Simulation summary

compound, system, theory, remark, result
a-InGaZnO (In:Ga:Zn = 2:1:1), "In atom (neighbours O at 2.07, 2.09, 2.15, 2.17 and 2.24 Å; nearest metal Ga at 3.14 Å; 3.64 Å from the defect) at an O vacancy (charge +2; the missing O was bonded to 2 Ga and 1 Zn; nearest metals Ga at 1.8 Å, Zn at 1.9 Å, Ga at 2.7 Å, Ga at 2.7 Å and Ga at 3.4 Å)", LAK ΔSCF on r2SCAN geometries, "not checked against measurements; a learned potential made the glass; without the cell's charged background, about 0.2 eV higher per unit of positive charge", core-level In 3d binding-energy shift (relative to its element's mean in the defect-free film) 0.18 eV
a-InGaZnO (In:Ga:Zn = 1:3:2), metal with a share of the trapped electrons at an O vacancy holding one H (charge -1; with two electrons trapped on metals), LAK ΔSCF on r2SCAN geometries, "not checked against measurements; a learned potential made the glass; without the cell's charged background, about 0.2 eV higher per unit of positive charge; some sites may ionize in a larger cell; some sites include a lasting rearrangement of the glass; most sites are probably less stable than at charge +1", "core-level In 3d binding-energy shift (relative to its element's mean in the defect-free film, mean over 13 sites where that is In) -0.48 eV; core-level In 3d binding-energy shift (relative to its element's mean in the defect-free film, lowest of 13 sites where that is In) -0.95 eV; core-level In 3d binding-energy shift (relative to its element's mean in the defect-free film, highest of 13 sites where that is In) -0.16 eV; core-level In 3d binding-energy shift (relative to its element's mean in the defect-free film, mean over the 5 sites where it's bonded to 3 O) -0.55 eV; core-level In 3d binding-energy shift (relative to its element's mean in the defect-free film, mean over the 8 sites where it's bonded to 4 O) -0.44 eV; core-level Zn 2p binding-energy shift (relative to its element's mean in the defect-free film, mean over 11 sites where that is Zn) -0.22 eV"
non-crystalline In2O3, "In atom (with a share of the trapped electrons; neighbours O at 2.16, 2.16, 2.26, 2.37 and 2.58 Å; nearest metal In at 2.86 Å; 3.84 Å from the defect) at interstitial H (charge -1; as a hydroxyl; nearest metals In at 2.4 Å, In at 2.5 Å, In at 2.7 Å, In at 2.9 Å and In at 2.9 Å)", HSE06 ΔSCF on r2SCAN geometries, "not checked against measurements; a learned potential made the glass; it may ionize in a larger cell; metals trap two of the electrons, and in HSE06 such forms are almost never as stable as charge +1; includes a lasting rearrangement of the glass; without the cell's charged background, about 0.2 eV higher per unit of positive charge", core-level In 3d binding-energy shift (relative to its element's mean in the defect-free film) -0.54 eV
a-InGaO (In:Ga = 1:1), metal atom (of those within 4 Å) whose 1s level changes most at interstitial H (charge +1), LAK ΔSCF on r2SCAN geometries, "not checked against measurements; a learned potential made the glass; without the cell's charged background, about 0.2 eV higher per unit of positive charge; some sites include a lasting rearrangement of the glass", "core-level In 3d binding-energy shift (relative to its element's mean in the defect-free film, lowest of 19 sites where that is In) -0.33 eV; core-level In 3d binding-energy shift (relative to its element's mean in the defect-free film, highest of 19 sites where that is In) 0.77 eV; core-level In 3d binding-energy shift (relative to its element's mean in the defect-free film, mean over the 13 sites where it's bonded to 5 O) 0.38 eV; core-level In 3d binding-energy shift (relative to its element's mean in the defect-free film, mean over the 5 sites where it's bonded to 6 O) 0.14 eV"
a-InGaO (In:Ga = 3:1), "In atom (with a share of the trapped electrons; neighbours O at 2.15, 2.15, 2.20, 2.28 and 2.33 Å; nearest metal In at 2.96 Å; 3.13 Å from the defect) at interstitial H (charge -1; as a hydroxyl; nearest metals Ga at 2.4 Å, In at 2.6 Å, In at 2.7 Å, In at 2.8 Å and In at 2.9 Å)", r2SCAN ΔSCF, "not checked against measurements; a learned potential made the glass; metals trap two of the electrons, and in HSE06 such forms are almost never as stable as charge +1; includes a lasting rearrangement of the glass; without the cell's charged background, about 0.2 eV higher per unit of positive charge", core-level In 3d binding-energy shift (relative to its element's mean in the defect-free film) -0.50 eV
amorphous In-Zn oxide (In:Zn = 2:1), "In atom (with a share of the trapped electrons; neighbours O at 2.14, 2.23 and 2.45 Å; H at 1.97 Å; nearest metal In at 3.24 Å; 1.52 Å from the defect) at an O vacancy with one H 3.1 Å away (charge -1; as H on metal; the missing O was bonded to 3 In; the metals nearest to the vacant site are In at 1.5 Å, In at 2.1 Å, In at 2.4 Å, Zn at 2.4 Å and In at 3.6 Å)", LAK ΔSCF on r2SCAN geometries, "not checked against measurements; a learned potential made the glass; it may ionize in a larger cell; metals trap two of the electrons, and in HSE06 such forms are almost never as stable as charge +1; includes a lasting rearrangement of the glass; without the cell's charged background, about 0.2 eV higher per unit of positive charge", core-level In 3d binding-energy shift (relative to its element's mean in the defect-free film) -0.30 eV
a-InGaO (In:Ga = 1:2), "In atom (neighbours O at 2.01, 2.13, 2.14, 2.18 and 2.53 Å; nearest metal Ga at 3.06 Å; 3.88 Å from the defect) at an O vacancy (charge +2; the missing O was bonded to 2 In and 2 Ga; nearest metals In at 2.0 Å, Ga at 2.3 Å, Ga at 2.4 Å, In at 2.5 Å and In at 3.5 Å)", r2SCAN ΔSCF, "not checked against measurements; a learned potential made the glass; without the cell's charged background, about 0.2 eV higher per unit of positive charge", core-level In 3d binding-energy shift (relative to its element's mean in the defect-free film) 0.20 eV
a-InZnO (In:Zn = 5:1), "In atom (with a share of the trapped electrons; neighbours O at 2.09, 2.14, 2.16 and 2.33 Å; nearest metal In at 2.95 Å; 2.38 Å from the defect) at an O vacancy holding one H (charge -1; as H on metal; the missing O was bonded to 3 In; nearest metals In at 1.8 Å, In at 2.1 Å, In at 2.4 Å, In at 3.4 Å and In at 3.6 Å)", r2SCAN ΔSCF, "not checked against measurements; a learned potential made the glass; it may ionize in a larger cell; metals trap two of the electrons, and in HSE06 such forms are almost never as stable as charge +1; without the cell's charged background, about 0.2 eV higher per unit of positive charge", core-level In 3d binding-energy shift (relative to its element's mean in the defect-free film) -0.03 eV
a-InGaZnO (In:Ga:Zn = 2:1:3), "In atom (neighbours O at 2.05, 2.05, 2.15, 2.24 and 2.28 Å; nearest metal Zn at 3.06 Å), undefected host, quenched structure no. 4", r2SCAN ΔSCF, not checked against measurements; a learned potential made the glass, core-level In 3d binding-energy shift (relative to its element's mean in the defect-free film) 0.12 eV
amorphous In-Ga-Zn oxide (In:Ga:Zn = 4:1:1), "In atom (with a share of the trapped electrons; neighbours O at 2.09, 2.18, 2.19 and 2.43 Å; nearest metal Zn at 2.64 Å; 1.78 Å from the defect) at an O vacancy with one H 3.6 Å away (charge -1; as H on metal; the missing O was bonded to 2 In, 1 Ga and 1 Zn; the metals nearest to the vacant site are Zn at 1.8 Å, In at 1.8 Å, Zn at 2.5 Å, In at 2.7 Å and In at 3.5 Å)", HSE06 ΔSCF on r2SCAN geometries, "not checked against measurements; a learned potential made the glass; it may ionize in a larger cell; metals trap two of the electrons, and in HSE06 such forms are almost never as stable as charge +1; without the cell's charged background, about 0.2 eV higher per unit of positive charge", core-level In 3d binding-energy shift (relative to its element's mean in the defect-free film) -0.60 eV
non-crystalline InGaZnO4, "In atom (with a share of the trapped electrons; neighbours O at 2.10, 2.21, 2.34 and 2.41 Å; nearest metal In at 2.98 Å; 2.09 Å from the defect) at an O vacancy with one H 4.1 Å away (charge -1; as H on metal; the missing O was bonded to 2 Ga and 1 Zn; the metals nearest to the vacant site are In at 2.0 Å, In at 2.1 Å, In at 2.4 Å, Ga at 2.8 Å and Ga at 3.5 Å)", r2SCAN ΔSCF, "not checked against measurements; a learned potential made the glass; it may ionize in a larger cell; metals trap two of the electrons, and in HSE06 such forms are almost never as stable as charge +1; without the cell's charged background, about 0.2 eV higher per unit of positive charge", core-level In 3d binding-energy shift (relative to its element's mean in the defect-free film) -0.85 eV
a-InGaZnO (In:Ga:Zn = 10:1:1), "In atom (with a share of the trapped electrons; neighbours O at 2.15, 2.20, 2.28 and 2.33 Å; nearest metal Ga at 2.78 Å; 1.67 Å from the defect) at an O vacancy (charge 0; the missing O was bonded to 2 In and 1 Ga; nearest metals In at 1.7 Å, Ga at 1.8 Å, In at 2.6 Å, Zn at 3.7 Å and Ga at 3.8 Å)", r2SCAN ΔSCF, not checked against measurements; a learned potential made the glass, core-level In 3d binding-energy shift (relative to its element's mean in the defect-free film) 0.29 eV